MACE-MPA-0 (machine-learned potential) gives Mg2Pb3S5 (space group R-3m) (uniaxial strain ∥ [1-100]: -2%) a lowest zone-center optical phonon frequency (negative if imaginary) of 33.13 1/cm. r2SCAN meta-GGA predicts that Pt3TaZn2 (space group P4/mmm) has a lowest zone-center optical phonon frequency (negative if imaginary) of 58.90 1/cm. SevenNet-l3i5 (machine-learned potential) gives Sr2IrBiO6 (space group P-1) (on the lattice of Ba2IrBiO6) a lowest zone-center optical phonon frequency (negative if imaginary) of 32.14 1/cm. GGA-PBEsol predicts that Ba2BiSbO6 (space group C2/m) (+3% uniaxial strain along [100]) has a lowest zone-center optical phonon frequency (negative if imaginary) of -40.79 1/cm, a mean electronic dielectric constant ε∞ of 5.555 and a static refractive index n(0) averaged over directions of 2.357. BLYP predicts that ordered Mg0.25Zn0.75Te (space group P3m1) has a lowest zone-center optical phonon frequency (negative if imaginary) of 25.26 1/cm. GGA-PBEsol predicts that O4Sc2Zn (space group R3m) (pressure: 12 GPa) has a lowest zone-center optical phonon frequency (negative if imaginary) of 87.25 1/cm. Measurements on unstrained SiC (3C, F-43m) find an electronic permittivity of 6.52 (index squared extrapolated to zero photon energy, refractive index extrapolation). Measurements on unstrained SiC (phase not stated) find a refractive index of 2.6 (at 1060 nm, 298 K). r2SCAN meta-GGA gives 21R-SiC (space group R3m) (+3.6% uniaxial strain along [1-100]) a lowest zone-center optical phonon frequency (negative if imaginary) of 126.9 1/cm, a mean electronic dielectric constant ε∞ of 6.690 and a static refractive index n(0) averaged over directions of 2.587. GGA-PBEsol gives stannite-type Cu2GeTe4Zn (-4.5% [110] uniaxial strain, lateral dimensions fixed) a lowest zone-center optical phonon frequency (negative if imaginary) of 45.43 1/cm.